First-principles data

Q: What does r2SCAN+rVV10 give for VOF3 in Pm?
A: The hole mass (along [10−1]) is 2.1 m_e, the hole mass (along b) is 5.9 m_e and the hole mass (along [101]) is 44 m_e.

Task: estimate the r2SCAN meta-GGA result for Sr6Au5Bi in Cmmm.
Answer: plasma frequency 3.24 eV, rms Fermi velocity 4.60 ×10⁵ m/s, resistivity times mean free path 23.5 ×10⁻¹⁶ Ω m², lowest plasma frequency 2.81 eV, highest plasma frequency 3.57 eV and resistivity times mean free path along best axis 19.4 ×10⁻¹⁶ Ω m²

Q: What does HSE06 hybrid DFT give for AlVW2O8 in P2/c?
A: The computed least direct gap is 1.47 eV.

Task: estimate the r2SCAN meta-GGA result for La2TaS6 in P21/c.
Answer: nearest neighbours (Ta–S) 2.42 Å and nearest neighbours (La–S) 2.91 Å

Task: estimate the r2SCAN meta-GGA result for La3Pd7Cu2 in R-3m.
Answer: permittivity at 633 nm (ε1) -0.92 and permittivity at 633 nm (ε2) 23

Q: What does r2SCAN meta-GGA give for LaInGe2 in P4/mmm?
A: The interband ε2 (3 eV) is 12 and the interband ε2 (5 eV) is 6.6.

Q: What does r2SCAN+U give for TlSrLaCuO5 in P4mm?
A: The nearest neighbours (Cu–O) is 1.90 Å, the nearest neighbours (Tl–O) is 2.04 Å, the nearest neighbours (La–O) is 2.52 Å and the nearest neighbours (Sr–O) is 2.69 Å.

Q: What does r2SCAN meta-GGA give for Mn5Ga in Cmmm (remark: metallic, and in good metals electrons carry most of the heat)?
A: The bulk over shear modulus is 1.52, the longitudinal sound speed is 4.89 km/s, the transverse sound speed is 2.89 km/s, the mean sound speed is 3.21 km/s, the Debye temperature is 390 K and the minimum lattice thermal conductivity is 0.99 W/(m K).